Computed values

- (11-20) Sc2BiS surface (R-3m), 5.7 Å thick: r²SCAN+SOC density of electronic states g(E) within roughly 0.2 eV on either side of the Fermi level 0.487 states/eV per atom
- Zr2AuAg (P4mm), (110) surface, 9.8 Å film: rVV10 density of electronic states g(E) within roughly 0.2 eV on either side of the Fermi level 0.788 states/eV per atom
- Sr3Cu2In4 (C2/m), (110) surface, 4.3 Å film: DFT (PBEsol) density of electronic states g(E) within roughly 0.2 eV on either side of the Fermi level 0.485 states/eV per atom
- NbAu2 (Cmcm), (001) surface, 9.6 Å film: r²SCAN+SOC (remark: doubtful: the cells may differ in a second way, such as a distortion that only some of them made, so their differences needn't come from the stated change) density of electronic states g(E) within roughly 0.2 eV on either side of the Fermi level 0.471 states/eV per atom
- Au3Sn4, thin (100)-oriented layer, thickness t ≈ 8 Å (ordered-cell indices): HSE06 hybrid DFT density of electronic states g(E) within roughly 0.2 eV on either side of the Fermi level 0.435 states/eV per atom
- Hf4ZnGa (P4/mcc), (101) surface, 8.1 Å film: r²SCAN+SOC density of electronic states g(E) within roughly 0.2 eV on either side of the Fermi level 0.986 states/eV per atom
- Zr3Ir2RhAl3 (P-62m): DFT (PBEsol) density of electronic states g(E) within roughly 0.2 eV on either side of the Fermi level 0.580 states/eV per atom, G_Hill 45.03 GPa, Young's modulus (Voigt–Reuss–Hill average) 124.2 GPa, elastic constant C11 247.9 GPa, elastic constant C12 111.9 GPa, elastic constant C13 166.0 GPa
- HfNbTi2C4 (Cm): HSE06 hybrid DFT density of electronic states g(E) within roughly 0.2 eV on either side of the Fermi level 0.173 states/eV per atom
- (10-11) Ag7In6 surface (R-3m), 9.6 Å thick: HSE06 hybrid DFT density of electronic states g(E) within roughly 0.2 eV on either side of the Fermi level 0.268 states/eV per atom
- Ru2PtAg (R3m), (11-20) surface, 8.1 Å film: BEEF-vdW density of electronic states g(E) within roughly 0.2 eV on either side of the Fermi level 1.116 states/eV per atom
- HfCu2 (I4/mmm), (110) surface, 4.6 Å film: v2-sregTM density of electronic states g(E) within roughly 0.2 eV on either side of the Fermi level 0.463 states/eV per atom
- VMo4Si3, (101) film, about 11 Å thick (on the ordered crystal's own axes), with W for the outermost Mo: DFT (PBEsol) density of electronic states g(E) within roughly 0.2 eV on either side of the Fermi level 0.840 states/eV per atom
- purple gold (AuAl2), (311)-oriented surface, 9.1 Å thick: vdW-DF2 density of electronic states g(E) within roughly 0.2 eV on either side of the Fermi level 0.476 states/eV per atom
- BaAuSn3 (I4mm), (100) surface, 5.0 Å film: DFT (PBEsol) density of electronic states g(E) within roughly 0.2 eV on either side of the Fermi level 0.687 states/eV per atom
- Ti3Ag (P4/nmm), (100) surface, 4.3 Å film: DFT (PBEsol) (remark: doubtful: the cell's symmetry or starting geometry may have kept it from a lower structure) density of electronic states g(E) within roughly 0.2 eV on either side of the Fermi level 1.404 states/eV per atom
- Ba2PtPdGa6 (R-3m), (11-20) surface, 13.1 Å film: optPBE-vdW (remark: doubtful: the cells may differ in a second way, such as a distortion that only some of them made, so their differences needn't come from the stated change) density of electronic states g(E) within roughly 0.2 eV on either side of the Fermi level 0.374 states/eV per atom
- (100) La5Ga2 surface (Ibam), 7.9 Å thick: HSE06 hybrid DFT density of electronic states g(E) within roughly 0.2 eV on either side of the Fermi level 1.186 states/eV per atom
- Ca3Ag2Zn (P4/mmm): rev-vdW-DF2 density of electronic states g(E) within roughly 0.2 eV on either side of the Fermi level 0.784 states/eV per atom
- (100) Ru2CoAl3 surface (P4/nmm), 4.1 Å thick: PBEsol+SOC density of electronic states g(E) within roughly 0.2 eV on either side of the Fermi level 1.314 states/eV per atom, highest spin moment of any atom 1.117 Bohr magnetons, largest absolute orbital contribution to an atom's magnetic moment 0.129 Bohr magnetons
- Sc3FeC4 (Immm), (100) surface, 5.0 Å film: r2SCAN meta-GGA density of electronic states g(E) within roughly 0.2 eV on either side of the Fermi level 0.466 states/eV per atom, spin polarization around the Fermi energy 11.53 %, highest spin moment of any atom 2.257 Bohr magnetons
- ordered SnAs0.8P0.2 (I4/mmm): DFT-LDA (remark: doubtful) density of electronic states g(E) within roughly 0.2 eV on either side of the Fermi level 0.413 states/eV per atom
- rock-salt InSe (Fm-3m), (001) surface, 11.6 Å film: HSE06 hybrid DFT density of electronic states g(E) within roughly 0.2 eV on either side of the Fermi level 0.360 states/eV per atom
- (100) LaPt3Sb surface (I4mm), 8.3 Å thick: DFT (PBEsol) density of electronic states g(E) within roughly 0.2 eV on either side of the Fermi level 0.635 states/eV per atom
- ZrTi2C3 (I4/mmm), (110) surface, 4.4 Å film: r2SCAN meta-GGA density of electronic states g(E) within roughly 0.2 eV on either side of the Fermi level 0.169 states/eV per atom